| Compound | Symmetry | System | Functional | Remark | Result |
|---|---|---|---|---|---|
| (010) La3In2 surface | Immm | 11.1 Å thick film | mBEEF | - | density of states within about 0.2 eV of the Fermi energy 1.084 states/eV per atom |
| (001) SrPdIn surface | Pnma | 4.2 Å thick film | r²SCAN | doubtful | density of states within about 0.2 eV of the Fermi energy 0.620 states/eV per atom |
| Ca2ZnGa6 | C2/m | - | GGA-PBEsol | - | density of states within about 0.2 eV of the Fermi energy 0.332 states/eV per atom |
| MgRhSb | F-43m | (110) surface, 6.6 Å film | HSE | - | density of states within about 0.2 eV of the Fermi energy 0.398 states/eV per atom |
| (110) Y5PtTe4 surface | I4/mmm | 11.9 Å thick film | r2SCAN+D3(BJ) | - | density of states within about 0.2 eV of the Fermi energy 0.567 states/eV per atom |
| (10-10) Pd2Au3CuSn6 surface | P-3m1 | 10.9 Å thick film | GGA-PBEsol | - | density of states within about 0.2 eV of the Fermi energy 0.494 states/eV per atom |
| (100) WPd3 surface | Pmmn | 4.5 Å thick film | r2SCAN+SOC | - | density of states within about 0.2 eV of the Fermi energy 0.684 states/eV per atom |
| (11-20) Ru3Rh3Co surface | R3m | 5.3 Å thick film | GGA-PBEsol | - | density of states within about 0.2 eV of the Fermi energy 1.461 states/eV per atom; spin polarization ratio near the Fermi energy -7.59 %; maximum spin magnetic moment on a single atom 1.945 μB |
| FeIr3Ga2 | P4/mmm | - | HSE | - | density of states within about 0.2 eV of the Fermi energy 0.177 states/eV per atom; spin polarization ratio near the Fermi energy -26.06 %; maximum spin magnetic moment on a single atom 3.617 μB |
| MgLu2Ge2 | P4/mbm | - | r²SCAN | - | density of states within about 0.2 eV of the Fermi energy 0.228 states/eV per atom |
| CeTeCl | - | (001) film, about 8 Å thick, with S for the outermost Te | TASK | - | density of states within about 0.2 eV of the Fermi energy 1.821 states/eV per atom; spin polarization ratio near the Fermi energy 100 %; maximum spin magnetic moment on a single atom 1.043 μB |
| W6Ag | R-3 | (10-10) surface, 6.9 Å film | HSE | - | density of states within about 0.2 eV of the Fermi energy 0.614 states/eV per atom |
| (010) Sc6SeS5 surface | C2/m | 5.5 Å thick film | SG4 | - | density of states within about 0.2 eV of the Fermi energy 0.636 states/eV per atom |
| PtNi3 | C2/m | - | r²SCAN | - | density of states within about 0.2 eV of the Fermi energy 0.890 states/eV per atom; avg. Fermi velocity vF 3.420 10⁵ m/s; spin polarization ratio near the Fermi energy -64.13 %; maximum spin magnetic moment on a single atom 0.826 μB |
| (110) Sc5Ag4Al surface | P4/mmm | 7.2 Å thick film | r²SCAN | - | density of states within about 0.2 eV of the Fermi energy 1.005 states/eV per atom |
| (110) YPdNiIn surface | F-43m | 7.0 Å thick film | HSEsol+SOC | - | density of states within about 0.2 eV of the Fermi energy 0.514 states/eV per atom |